First-principles data

compound & symmetry & system & theory & remark & result & observed \\
\hline
Hf2SnSe4Te2 & P3m1, #156 & - & rev-vdW-DF2 & - & density of states within about 0.2 eV of the Fermi level 0.156 states/eV per atom & - \\
Co2Cu & I4/mmm, #139 & - & WC & - & density of states within about 0.2 eV of the Fermi level 0.958 states/eV per atom; mean Fermi velocity 3.370 10⁵ m/s; spin polarisation near the Fermi level -66.60 %; largest spin moment on one atom 1.606 μB & - \\
TiMoTe4 & - & 2D sheet, uniaxially strained by +1% along a shortest lattice vector & rev-vdW-DF2 & - & density of states within about 0.2 eV of the Fermi level 0.718 states/eV per atom & - \\
YRu2Si2 & I4/mmm & - & r²SCAN & - & density of states within about 0.2 eV of the Fermi level 0.443 states/eV per atom & - \\
RuNi & P2/m, #10 & - & AM05 & - & density of states within about 0.2 eV of the Fermi level 1.408 states/eV per atom & - \\
gold dialuminide & P-3m1, #164 & - & PBEsol & - & density of states within about 0.2 eV of the Fermi level 0.259 states/eV per atom; shear modulus (Hill average) 45.09 GPa; Young's modulus (Hill average) 117.8 GPa; elastic constant C11 119.4 GPa; elastic constant C12 71.17 GPa; elastic constant C13 86.06 GPa & - \\
Sc2GaBi3 & P-6m2, #187 & ε_biax = -2.25% in the (11-20) plane & PBE & - & density of states within about 0.2 eV of the Fermi level 0.574 states/eV per atom; energy relative to the unstrained cell 3.114 meV/atom; mean in-plane stress, positive in tension -0.873 GPa & - \\
CoPd & P-6m2, #187 & - & PBEsol & - & density of states within about 0.2 eV of the Fermi level 1.019 states/eV per atom; mean Fermi velocity 3.332 10⁵ m/s; spin polarisation near the Fermi level -73.51 %; largest spin moment on one atom 1.885 μB; Drude plasma energy (mean over directions) 6.292 eV; Drude plasma energy (in the basal plane) 6.462 eV & CoPd (phase not stated): ordered moment 1.97 μB (for Co, neutron diffraction) \\
Nb2Si3C5 & R3m & - & PBE & - & density of states within about 0.2 eV of the Fermi level 0.360 states/eV per atom & - \\
Hf4WSi5 & R-3m, #166 & under an applied pressure of 12 GPa & PBEsol & - & density of states within about 0.2 eV of the Fermi level 0.325 states/eV per atom & - \\
InCuSnBi & P3m1, #156 & - & rev-vdW-DF2 & - & density of states within about 0.2 eV of the Fermi level 0.521 states/eV per atom & - \\
Ca2CdH6 & I4/mmm, #139 & - & PBEsol & - & density of states within about 0.2 eV of the Fermi level 0.022 states/eV per atom & - \\
NaPt3Al & P6/mmm, #191 & uniaxial strain ε = -2% along [0001] & PBE & doubtful & density of states within about 0.2 eV of the Fermi level 0.323 states/eV per atom & - \\
HfTi2NbN4 & P2/m, #10 & under an applied pressure of 8 GPa & PBEsol & - & density of states within about 0.2 eV of the Fermi level 0.398 states/eV per atom & - \\
VSn2S6 & - & sheet, +1% biaxial strain in its plane & PBEsol & doubtful & density of states within about 0.2 eV of the Fermi level 0.395 states/eV per atom & - \\
Hf2AlB2 & Cmmm, #65 & - & PBEsol & - & density of states within about 0.2 eV of the Fermi level 0.272 states/eV per atom & - \\
MgCuSbBr & P4/mmm, #123 & - & PBE & - & density of states within about 0.2 eV of the Fermi level 0.610 states/eV per atom; mean Fermi velocity 4.409 10⁵ m/s & - \\
WCo7 & Pmm2, #25 & - & PBE & - & density of states within about 0.2 eV of the Fermi level 1.054 states/eV per atom; spin polarisation near the Fermi level -35.32 %; largest spin moment on one atom 1.646 μB & - \\
MnCoSb2As2 & Pm, #6 & under an applied pressure of 8 GPa & PBEsol & - & density of states within about 0.2 eV of the Fermi level 0.597 states/eV per atom; spin polarisation near the Fermi level -46.42 %; largest spin moment on one atom 0.823 μB & - \\
TaNbC2 & P3m1 & on the lattice of TaNbN2 & optB88-vdW & - & density of states within about 0.2 eV of the Fermi level 0.640 states/eV per atom; mean Fermi velocity 4.013 10⁵ m/s & - \\
ordered Hf0.4Zr0.6N & R-3m, #166 & uniaxial strain ε = -0.5% along [010] & PBE & - & density of states within about 0.2 eV of the Fermi level 0.325 states/eV per atom; energy relative to the unstrained cell 0.368 meV/atom; uniaxial stress, positive in tension -1.826 GPa & - \\
ordered Hf0.5Ti0.5Ge & Pmma, #51 & ε_biax = -0.75% in the (001) plane & LDA & - & density of states within about 0.2 eV of the Fermi level 0.427 states/eV per atom; energy relative to the unstrained cell 1.561 meV/atom; mean in-plane stress, positive in tension -2.192 GPa & - \\
Fe2RuPb & Fm-3m, #225 & - & PBEsol & - & density of states within about 0.2 eV of the Fermi level 1.173 states/eV per atom; mean Fermi velocity 2.865 10⁵ m/s; spin polarisation near the Fermi level -49.38 %; largest spin moment on one atom 2.274 μB & - \\
La2GaAl2As & Imm2, #44 & ε_biax = +0.8% in the (001) plane & PBEsol & doubtful & density of states within about 0.2 eV of the Fermi level 0.243 states/eV per atom & - \\
Ge4SnC3 & P3m1 & +0.5% biaxial strain in the (0001) plane & rev-vdW-DF2 & - & density of states within about 0.2 eV of the Fermi level 0.221 states/eV per atom & - \\
SrAg2BiP & I4mm, #107 & cell parameters taken from SrPd2BiP & r²SCAN & - & density of states within about 0.2 eV of the Fermi level 0.290 states/eV per atom & - \\
Fe3NiB4 & Imm2, #44 & - & PBE & - & density of states within about 0.2 eV of the Fermi level 0.494 states/eV per atom; spin polarisation near the Fermi level -57.82 %; largest spin moment on one atom 1.463 μB & - \\
Hg2F & P-3m1 & on the lattice of Ag2F & PBEsol & - & density of states within about 0.2 eV of the Fermi level 0.274 states/eV per atom; mean Fermi velocity 7.688 10⁵ m/s & - \\
Mg2Ag3In3 & P-6m2, #187 & - & SCAN & - & density of states within about 0.2 eV of the Fermi level 0.281 states/eV per atom & - \\
hcp elemental iron & - & - & LDA & doubtful & density of states within about 0.2 eV of the Fermi level 1.252 states/eV per atom; mean Fermi velocity 3.659 10⁵ m/s & - \\
LiNbS3 & R3c, #161 & under an applied pressure of 16 GPa & optB86b-vdW & doubtful & density of states within about 0.2 eV of the Fermi level 0.066 states/eV per atom & - \\
WAg & Pmma, #51 & - & rSCAN & - & density of states within about 0.2 eV of the Fermi level 0.663 states/eV per atom; mean Fermi velocity 4.589 10⁵ m/s & - \\